We ran r2SCAN on YTiPt6 (space group P4/mmm) (+3.38% shear strain between [110] and [001]) and found that its ⟨d_NN⟩ is 2.745 angstrom, its shortest Y nearest-neighbour distance is 2.838 angstrom and its longest center-to-vertex distance in the Y coordination polyhedron is 2.967 angstrom. We ran PBEsol on chalcopyrite magnesium silicon nitride (space group I-42d, tetragonal) (+2.4% biaxial strain in the (001) plane, other dimensions held) and found that its ⟨d_NN⟩ is 1.867 angstrom, its shortest Si nearest-neighbour distance is 1.774 angstrom and its longest center-to-vertex distance in the Si coordination polyhedron is 1.774 angstrom. When Pt6Mn5Fe (space group C2/m) (on the lattice of Ni6Mn5Fe) is calculated with PBEsol (remark: doubtful), the ⟨d_NN⟩ is 2.403 angstrom and the mean distance d_avg of the 12 nearest atoms from the Pt site is 2.489 angstrom. When BaAu2HfS4 (space group I222) is calculated with HSE06 (remark: doubtful: two programs disagree under PBEsol), the ⟨d_NN⟩ is 2.456 angstrom. We ran r2SCAN on CoNiAl12 (space group P-1) (+2.4% uniaxial strain along [001], other dimensions held) and found that its ⟨d_NN⟩ is 2.535 angstrom, its shortest Al nearest-neighbour distance is 2.460 angstrom and its longest center-to-vertex distance in the Al coordination polyhedron is 3.046 angstrom. We ran rev-vdW-DF2 on Se3Te2 (space group Cc, monoclinic) (+3.6% biaxial strain in the (001) plane, other dimensions held) and found that its ⟨d_NN⟩ is 2.516 angstrom, its shortest Se nearest-neighbour distance is 2.450 angstrom and its longest center-to-vertex distance in the Se coordination polyhedron is 2.636 angstrom. When In4YLa3 (space group P4/mmm, tetragonal) (+4.5% uniaxial strain along [100], other dimensions held) is calculated with r2SCAN, the ⟨d_NN⟩ is 3.406 angstrom, the shortest In nearest-neighbour distance is 3.299 angstrom and the longest center-to-vertex distance in the In coordination polyhedron is 4.135 angstrom. When In3Cu12Fe (space group P4/mmm, tetragonal) (on the lattice of FePt12In3) is calculated with r2SCAN, the ⟨d_NN⟩ is 2.665 angstrom and the mean distance d_avg of the 12 nearest atoms from the Cu site is 2.825 angstrom.